DFT results

* orthorhombic La4As3O4 (space group Amm2): r²SCAN DOS at E_F 0.074 per eV per atom
* orthorhombic Fe3Zn13 (space group Amm2): r²SCAN DOS at E_F 0.36 per eV per atom
* AuBe5-type HfNi5: r²SCAN DOS at E_F 0.71 per eV per atom
* Ta3W5 (space group P4/mmm): r²SCAN DOS at E_F 0.42 per eV per atom
* hexagonal CsC8 (space group P6/mmm): r²SCAN DOS at E_F 0.21 per eV per atom
* Y3MgC (space group Pm-3m): r²SCAN DOS at E_F 0.41 per eV per atom
* PdPt6Sb (space group P4/mmm): r²SCAN DOS at E_F 1.15 per eV per atom
* Ag4AuO4 (space group I4/m): r²SCAN DOS at E_F 0.44 per eV per atom